Calculated properties

Task: estimate the rev-vdW-DF2//r²SCAN+rVV10 result for the ligand transfer F* + Al(CH3)3 → CH3* + AlF(CH3)2, which hands CH3 to a top Zr atom (originally bonded to 6 F) on β-ZrF4(-111) (1.80 nm² cell) (remark: not checked against measurements).
Answer: energy of the most strongly bound state found (relative to the separated reactants) -1.25 eV and reaction energy (from the most strongly bound state found to the separated products) 1.61 eV

Q: What does ωB97M-V//r²SCAN+rVV10 give for the ligand transfer F* + Sn(acac)2 → acac* + SnF(acac), which hands acac to a top Hf atom (originally bonded to 5 F and 3 O) on fluorinated (-111) surface of monoclinic HfO2 with 18.3 F atoms per nm² (cell area 1.31 nm²) (remark: not checked against measurements; the starting site has a lower form; the surface is metastable, as it has a lower form)?
A: The energy of the most strongly bound state found (relative to the separated reactants) is -2.94 eV and the reaction energy (from the most strongly bound state found to the separated products) is 2.12 eV.

Q: What does rev-vdW-DF2//r²SCAN+rVV10 give for the ligand transfer F* + BCl3 → Cl* + BFCl2, which hands Cl to a top Ba atom (originally bonded to 7 F) on BaF2 (111) surface (cell area 1.48 nm²) (remark: not checked against measurements)?
A: The energy of the most strongly bound state found (relative to the separated reactants) is -2.06 eV and the reaction energy (from the most strongly bound state found to the separated products) is 1.29 eV.

Task: estimate the r²SCAN+rVV10 result for the ligand transfer F* + AlCl2(CH3) → Cl* + AlFCl(CH3), which hands Cl to a top Al atom (originally bonded to 2 O and 2 F) on fluorinated α-Al2O3(0001), with 10.2 F per nm² (1.37 nm² cell) (remark: not checked against measurements; the starting site has a lower form).
Answer: energy of the most strongly bound state found (relative to the separated reactants) -1.99 eV and reaction energy (from the most strongly bound state found to the separated products) 1.95 eV

Task: estimate the ωB97M-V//r²SCAN+rVV10 result for the ligand transfer F* + AlCl3 → Cl* + AlFCl2, which hands Cl to a top Ga atom (originally bonded to 3 F and 2 O) on surface-fluorinated β-Ga2O3(010), 11.6 F nm⁻² (cell area 1.37 nm²) (remark: not checked against measurements; the surface is metastable, as it has a lower form).
Answer: energy of the most strongly bound state found (relative to the separated reactants) -3.12 eV and reaction energy (from the most strongly bound state found to the separated products) 2.51 eV

Q: What does rev-vdW-DF2//r²SCAN+rVV10 give for the ligand transfer F* + HI → I* + HF, which hands I to a top Al atom (originally bonded to 5 F) on α-AlF3(11-20) (cell area 1.39 nm²) (remark: not checked against measurements)?
A: The energy of the most strongly bound state found (relative to the separated reactants) is -0.80 eV and the reaction energy (from the most strongly bound state found to the separated products) is 1.18 eV.

Q: What does r²SCAN+rVV10 give for the ligand transfer F* + AlCl(CH3)2 → Cl* + AlF(CH3)2, which hands Cl to a top Zn atom (originally bonded to 4 F and 1 O; already with 1 Cl in place of as many F) on F-terminated wurtzite ZnO(10-10) with 11.9 F/nm² (cell area 1.34 nm²) (remark: not checked against measurements; the surface is metastable, as it has a lower form)?
A: The energy of the most strongly bound state found (relative to the separated reactants) is -2.58 eV and the reaction energy (from the most strongly bound state found to the separated products) is 1.92 eV.

Task: estimate the HSE06-D3(BJ)//r²SCAN+rVV10 result for the ligand transfer F* + SiHCl(CH3)2 → H* + SiFCl(CH3)2, which hands H to a top Ga atom (originally bonded to 5 F) on GaF3(01-12) surface at its five-coordinated site (cell area 2.01 nm²) (remark: not checked against measurements).
Answer: energy of the most strongly bound state found (relative to the separated reactants) -1.41 eV and reaction energy (from the most strongly bound state found to the separated products) 1.24 eV

Task: estimate the ωB97M-V//r²SCAN+rVV10 result for the ligand transfer F* + SiCl2(CH3)2 → Cl* + SiFCl(CH3)2, which hands Cl to a top Hf atom (originally bonded to 6 F) on a-HfF4 (cell area 1.39 nm²) (remark: not checked against measurements; one site of one small amorphous model).
Answer: energy of the most strongly bound state found (relative to the separated reactants) -1.25 eV and reaction energy (from the most strongly bound state found to the separated products) 0.97 eV

Q: What does ωB97M-V//r²SCAN+rVV10 give for the ligand transfer F* + BCl3 → Cl* + BFCl2, which hands Cl to a top In atom (originally bonded to 6 F) on InF3 (01-12) surface (cell area 1.17 nm²) (remark: not checked against measurements)?
A: The energy of the most strongly bound state found (relative to the separated reactants) is -2.16 eV and the reaction energy (from the most strongly bound state found to the separated products) is 1.21 eV.

Q: What does rev-vdW-DF2//r²SCAN+rVV10 give for the ligand transfer F* + SiBr(CH3)3 → Br* + SiF(CH3)3, which hands Br to a top La atom (originally bonded to 9 F) on LaF3(0001) (1.33 nm² cell) (remark: not checked against measurements)?
A: The energy of the most strongly bound state found (relative to the separated reactants) is -1.20 eV and the reaction energy (from the most strongly bound state found to the separated products) is 0.66 eV.

Q: What does ωB97M-V//r²SCAN+rVV10 give for the ligand transfer F* + SiCl2(CH3)2 → Cl* + SiFCl(CH3)2, which hands Cl to a top Zn atom (originally bonded to 5 F) on ZnF2 (110) surface (cell area 1.65 nm²) (remark: not checked against measurements)?
A: The energy of the most strongly bound state found (relative to the separated reactants) is -1.90 eV and the reaction energy (from the most strongly bound state found to the separated products) is 1.16 eV.

Task: estimate the r²SCAN+rVV10 result for the ligand transfer F* + BBr3 → Br* + BFBr2, which hands Br to a top Li atom (originally bonded to 5 F) on LiF(100) (1.18 nm² cell) (remark: not checked against measurements).
Answer: energy of the most strongly bound state found (relative to the separated reactants) -1.26 eV and reaction energy (from the most strongly bound state found to the separated products) 0.90 eV